{"compound": "K2Fe4O7", "space_group": "P-31m", "method": "r2SCAN+U", "energy by which FM order is favored over the best competing order [meV per magnetic atom]": -268.9}